{"formula": "gallium zinc oxide (amorphous, 1 Ga per 2 Zn)", "case": "Zn atom (bonded to 4 O; 3.47 Å from the defect) at an O vacancy holding one H (charge -1; as H on metal; the missing O was bonded to 1 Ga and 3 Zn; nearest metals Ga at 1.8 Å, Zn at 2.1 Å, Zn at 2.2 Å, Zn at 2.8 Å and Zn at 3.2 Å)", "xc": "r²SCAN", "remark": "such values missed their lab check; a learned potential made the glass; metals trap two of the electrons, and in HSE06 such forms are almost never as stable as charge +1", "quadrupole coupling C_Q of ⁶⁷Zn [MHz]": 33.8, "field-gradient asymmetry η": 0.73}
{"formula": "indium zinc oxide (amorphous, 5 In per 1 Zn)", "case": "Zn atom (neighbours O at 1.98, 1.98 and 2.05 Å; H at 1.63 Å; nearest metal In at 3.16 Å; 1.63 Å from the defect) at an O vacancy holding two H (charge +2; as one H on metal and a hydroxyl; the missing O was bonded to 2 In and 1 Zn; nearest metals Zn at 1.9 Å, In at 2.3 Å, In at 2.5 Å, Zn at 2.7 Å and In at 3.4 Å)", "xc": "LAK on r2SCAN geometries", "remark": "such values missed their lab check; a learned potential made the glass; the sign means little, as η is near 1", "quadrupole coupling C_Q of ⁶⁷Zn [MHz]": 11.3, "field-gradient asymmetry η": 0.99}